[r²SCAN+rVV10] a-SiO2 terminated by OH at an areal density of 4.1 nm⁻², band of the rock of CH3 bonded to Si (2 modes per cell) at the reacting site after the step O-H* + SiMe2(NMe2)2 → O-SiMe(NMe2)2* + CH4, supercell cross-section 1.5 nm² (remark: such values missed their lab check in r2SCAN+rVV10; one small patch, and a learned potential made the glass; the product may have lower forms): minimum harmonic wavenumber among the band's modes = 795 cm-1, ν̃_harm of the band's highest-wavenumber component = 829 cm-1
[rev-vdW-DF2] reaction Ru(cymene)(chd)* → Ru(cymene)* + chd* on Ru(10-15), chd: 1,3-cyclohexadiene, cymene: p-cymene (remark: this method missed its lab check): forward activation barrier from the adsorbed reactant = 0.48 eV, transition-state energy relative to the gas-phase reactant = -5.18 eV
[r²SCAN+rVV10] a 4-layer stack of InSe in AbbA BaaB AccA CaaC stacking, sites lettered from the bottom, anions in capitals (remark: not checked against measurements): E_VBM relative to the top-surface vacuum level, at k = Γ + 0.11(K − Γ) = -5.735 eV, share of the VBM partial charge density in layer 1 from the bottom = 15 %, share of the VBM partial charge density in layer 2 from the bottom = 36 %, share of the VBM partial charge density in layer 3 from the bottom = 35 %, share of the VBM partial charge density in layer 4 from the bottom = 14 %, vacuum-aligned CBM at the Gamma point (top-side vacuum reference) = -4.547 eV
[rev-vdW-DF2] PH2* on the Si-terminated RhSi(011) surface (MnP structure type, axes b < a < c): Bader net charge Q_ads = 0.07 e, Δφ on adsorption at 1.58 nm² per adsorbate = -0.21 eV, upper end of the adsorbate's harmonic vibrational spectrum = 2327 cm-1
[HSE06-D3(BJ) on r²SCAN+rVV10 geometries] one Ar atom on free-standing monolayer 1H-MoS2 with O in place of one S of the upper face, in its physisorption well on the upper side: calculated Γ-point energy gap E_g in a supercell with 81 sheet atoms = 2.12 eV
[detailed balance with unit sticking on optB88-vdW//rev-vdW-DF2] CH3NH2 adsorbed on the Mo (111) facet (remark: the same calculation in rev-vdW-DF2 missed its lab check on binding energies): common logarithm of the desorption rate coefficient k_des in s⁻¹ at 200 °C = 3.2, common logarithm of the desorption rate coefficient k_des in s⁻¹ at 300 °C = 5.3, common logarithm of the desorption rate coefficient k_des in s⁻¹ at 400 °C = 6.8
[DFT (r2SCAN)] indium zinc oxide (amorphous, 1 In per 3 Zn), 12 non-hydroxyl O atoms (those within 4 Å of the defect) at interstitial H (charge -1; as a hydroxyl; nearest metals In at 2.4 Å, Zn at 2.5 Å, Zn at 2.6 Å, Zn at 2.8 Å and Zn at 2.9 Å) (remark: not checked against measurements; a learned potential made the glass; it may ionize in a larger cell; metals trap two of the electrons, and in HSE06 such forms are almost never as stable as charge +1; includes a lasting rearrangement of the glass; without the cell's charged background, about 0.2 eV higher per unit of positive charge): mean O 1s ΔBE (initial state, same atoms, defective minus defect-free) = -0.02 eV
[optB88-vdW//rev-vdW-DF2] SiC adsorbed on the Rh (211) facet (remark: the same calculation in rev-vdW-DF2 missed its lab check): formation energy w.r.t. CH4(g) + SiH4(g) + H2(g) = -0.28 eV
[rev-vdW-DF2//r²SCAN+rVV10] acetic acid adsorbed on Si(100)-(2×1), with one NH2 and one H on each dimer, and every NH2 on the same side of the row, coverage 0.85 per nm², reacted: 1 of its O on 1 Si, 1 of its C on 1 Si, inserted into a surface bond, and in the surface 1 Si-Si bond opened (remark: not checked against measurements; other products may be lower): reactive adsorption energy relative to the gas-phase molecule (negative = exothermic) = -0.84 eV
[RPBE//rev-vdW-DF2] OSiO adsorbed on Ru/Si-terminated CsCl-type RuSi(110) (remark: the same calculation in rev-vdW-DF2 missed its lab check; the surface itself rearranges; a pose that displaces a surface atom is lower): formation energy w.r.t. H2O(g) + SiH4(g) + H2(g) = -0.85 eV
[r²SCAN+rVV10] native cobalt oxide, modelled as wurtzite CoO(0001) with 5.7 bridging OH/nm², bis(ethylcyclopentadienyl)ruthenium adsorbed on a full inhibitor layer of acetic acid (bound by AcOH + OH* → C2H3O2* + H2O; 5.7 per nm²), simulation cell cross-section 1.40 nm²: closest Ru···H contact, Ru of the molecule to H of an inhibitor = 3.05 Å, vertical distance of the precursor's Ru above the undisturbed layer's highest heavy atom = 3.0 Å, total Bader charge of the adsorbed molecule = 0.02 e
[DFT (PBEsol)] bixbyite Y2O3, Cl diffusing interstitially, path: the lowest for long-range travel, charge -1 (remark: a rival form or path lies close; not checked against measurements): migration volume (positive if pressure raises the barrier) = 2.3 Å³, strain derivative of the migration barrier for biaxial strain in the (001) plane (tensile positive), minimum over orientations = -66 meV/%, rate of change of the diffusion barrier with equibiaxial tensile strain in the (001) plane, highest value over orientations = 56 meV/%, lower limit over orientations of the slope of hopping barrier versus tensile strain, uniaxial loading along [110] = -56 meV/%, maximum strain derivative of the migration barrier over orientations, uniaxial stress along [110] (tensile strain positive) = 45 meV/%
[TASK on r²SCAN geometries] In-substituted SiGe (F-43m, 3.7% In occupancy on the Si site, 8.7×10²⁰ cm⁻³), periodically doped ordered alloy, neutral impurities, r2SCAN cell parameters from before doping, excluding SOC (remark: not checked against measurements): folding-corrected band slope dE/dk at the Fermi surface relative to the undoped band's = 0.96, spectral weight of the unfolded band at the Fermi surface = 75 %, In contribution to the band at the Fermi level = 9.1 %, site-projected band weight at the Fermi surface (replaced atom, before doping) = 1.5 %
[rev-vdW-DF2 on r²SCAN+rVV10 geometries] isolated Sn atom on substrate-free 1H-WSe2 single layer with a through-thickness Se divacancy, one Se atom missing from each face at the same lateral site (remark: not checked against measurements): E_b for penetration through the sheet, from the landing site = 3.08 eV
[ωB97X-D3(BJ)] gaseous MoO2, name: molybdenum dioxide: ZPE = 0.145 eV
[PBE0-D3(BJ)] gas-phase reaction AlMe(OH)2 → AlMe(OH) + OH (remark: not checked against measurements): ΔH_diss(298 K) of the bond = 516.3 kJ/mol, entropy change of the reaction at 298 K and 1 bar = 155 J/(mol K)
[DFT (r2SCAN)] low-density a-InGaZnO4 (ρ = 4.75 g/cm³), O atom (bonded to 3 In; 3.11 Å from the defect) at an O vacancy holding one H (charge +1; as H on metal; the missing O was bonded to 2 In and 1 Zn; nearest metals In at 1.7 Å, In at 2.4 Å, Ga at 3.1 Å, Zn at 3.3 Å and In at 3.6 Å) (remark: such values missed their lab check; a learned potential made the glass): ¹⁷O quadrupole coupling constant (C_Q) = 5.73 MHz, η_Q = 0.67
[HSE06 on r²SCAN geometries] amorphous In-Ga-Zn oxide (In:Ga:Zn = 2:1:1), In atom (bonded to 4 O; to 5 O without the defect; 2.22 Å from the defect) at an O vacancy (charge 0; the missing O was bonded to 3 In and 1 Zn; nearest metals Zn at 1.7 Å, In at 1.8 Å, In at 2.2 Å, In at 2.6 Å and Zn at 3.5 Å) (remark: such values missed their lab check, which had only other elements; a learned potential made the glass): C_Q(¹¹⁵In) = -263 MHz
[scalar-relativistic r²SCAN] neutral Li atom interacting with a neutral Ar atom in vacuum, Φ = V/V_C, with V_C the bare-nucleus Coulomb repulsion, lowest electronic state found (remark: not checked against measurements): V(r)/[Z₁Z₂e²/(4πε₀r)] at a separation of 0.05 Å = 0.710, V(r)/[Z₁Z₂e²/(4πε₀r)] at a separation of 0.07 Å = 0.635, V(r)/[Z₁Z₂e²/(4πε₀r)] at a separation of 0.1 Å = 0.541, V(r)/[Z₁Z₂e²/(4πε₀r)] at a separation of 0.125 Å = 0.478, V(r)/[Z₁Z₂e²/(4πε₀r)] at a separation of 0.15 Å = 0.427, V(r)/[Z₁Z₂e²/(4πε₀r)] at a separation of 0.2 Å = 0.350
[PBEsol + defect scattering theory] Al3Zr (space group I4/mmm), Co_Al, Wyckoff position 4c (Al), D0_23 phase (remark: not checked against measurements; the functionals differ widely): average residual resistivity per at.% over crystal directions, dilute limit = 34.2 μΩ cm per at.%
[hybrid DFT (HSE06)] sapphire (Al2O3), C_O, most stable geometry for each charge state (remark: the supercell may bias an open shell's anisotropy; not checked against measurements): (0/-1) charge transition level above the VBM at -1.5% hydrostatic volume change = 3.794 eV, (0/-1) charge transition level above the VBM at +1.5% hydrostatic volume change = 3.717 eV, (0/-1) charge transition level above the VBM at -2% biaxial strain in the (001) plane = 3.893 eV, (0/-1) charge transition level above the VBM at +2% biaxial strain in the (001) plane = 3.423 eV, (0/-1) charge transition level above the VBM at -1% strain under uniaxial stress along [100], most favorable defect orientation = 3.793 eV, (0/-1) charge transition level above the VBM at +1% strain under uniaxial stress along [100], most favorable defect orientation = 3.691 eV
[LAK on r²SCAN geometries] indium gallium oxide (amorphous, 2 In per 1 Ga), O atom (bonded to 1 In and 2 Ga; 2.70 Å from the defect) at an O vacancy (charge +2; the missing O was bonded to 1 In and 2 Ga; nearest metals Ga at 2.3 Å, Ga at 2.4 Å, In at 2.4 Å, Ga at 3.1 Å and Ga at 3.1 Å) (remark: such values missed their lab check; a learned potential made the glass; the structure isn't a minimum in HSE06; includes a lasting rearrangement of the glass): ¹⁷O quadrupole coupling constant (C_Q) = 4.14 MHz
[HSE06 on r²SCAN+rVV10 geometries] layered hexagonal phase of GaN containing magnesium at 25% and titanium at 25% of the cation sites, constrained to stay flat, σ = 0, single SQS configuration, Ga24Mg12Ti12N48 (remark: not checked against measurements): VBM relative to wurtzite, aligned at the anions = 0.30 eV, conduction band minimum relative to that of the wurtzite phase, anion-aligned = -0.30 eV
[HSE06 ΔSCF on r²SCAN+rVV10 geometries] bare, unpassivated (101) surface of the anatase polymorph of TiO2, O atom (in Cl3MoO; bonded to Mo, and to Ti of the surface) of reacted MoOCl4 (split into Cl3MoO (on O and Ti) and Cl (on Ti)), adsorption density 0.86 nm⁻² (remark: its lab check passed, but had no case like this; other products may be lower): binding energy E_b of the oxygen 1s level with respect to the vacuum level of the surface without adsorbates (calibrated to one measured line) = 537.35 eV, O 1s chemical shift referenced to the substrate's own O 1s line = 1.70 eV